Computed values

With HSE, we obtain for Sr2LiAuP2 [Pmm2] a volume of 22.8 Å³ per atom.

Calculations on Cu2Cr3VS8 [R-3m] with r²SCAN yield a formation energy of -0.94 eV per atom.

Calculations on C14N2H6SeS [P1] (under an applied pressure of 3 GPa) with ωB97X yield a computed smallest direct gap of 6.745 eV.

With SevenNet-l3i5 (machine-learned potential), we obtain for Mo2IrO6 [P-3m1] (remark: not the ground state; doubtful: it relaxed to a cell whose proportions differ from the given one's by over 8%) a shear modulus (Hill average) of 69.89 GPa, a Young's modulus (Hill average) of 194.5 GPa, an elastic constant C11 of 443.2 GPa, an elastic constant C12 of 286.5 GPa, an elastic constant C13 of 251.3 GPa and an elastic constant C33 of 305.1 GPa.

Calculations on Mg2NiAg [Fm-3m] with DFT-LDA yield a volume of 15.0 Å³ per atom.

With r²SCAN, we obtain for MoPd5 [P-62m] an elastic constant C33 of 371.3 GPa, an elastic constant C44 of 32.27 GPa, a Poisson's ratio (Hill average) of 0.380, a longitudinal speed of sound in a polycrystal of 4.963 km/s, a transverse speed of sound in a polycrystal of 2.181 km/s and an elastic Debye temperature of 298.4 K.

Calculations on a sheet of SnS2 (+2% biaxial strain in its plane) with PBEsol+D3(BJ) yield an ionization potential of 6.86 eV.

With TM, we obtain for Li2InBiBr6 [R-3] a mean electron effective mass of 0.61 electron masses.

Calculations on MnCo3Pt2Ni2 [P-4m2] (under an applied pressure of 16 GPa) with GGA-PBEsol yield a net magnetic moment of 1.14 μB per atom.

Calculations on V2Pt2Se5Te3 [P3m1] (no spin) with rev-vdW-DF2 yield a lattice constant a of 3.684 Å, a lattice constant c of 22.99 Å, a density of 7.804 g/cm³ and a mean distance to the nearest neighbour of 2.571 Å.

Calculations on CsCdSb [P63mc] with r2SCAN0 yield a computed smallest direct gap of 1.188 eV.

Calculations on PdO2F [C2221] with HSE yield a computed band gap of 0.00 eV.

Calculations on ScTa3B4 [Pmm2] with r²SCAN yield a volume of 11.7 Å³ per atom.

With r²SCAN, we obtain for TaIr3O8 [R-3] a volume of 10.0 Å³ per atom.

With HSE12, we obtain for Co2PtAl3 [P4/mmm] a computed band gap of 0.00 eV.

Calculations on Ru2NiCuAl2 [P4mm] (-0.5% [100] uniaxial strain) with r²SCAN yield a lattice constant c of 17.28 Å, a density of 8.333 g/cm³, a mean distance to the nearest neighbour of 2.525 Å, a shortest distance from Ni to its first shell of neighbours of 2.464 Å, a longest distance from Ni to its first shell of neighbours of 2.965 Å and a mean transverse strain of 0.190 %.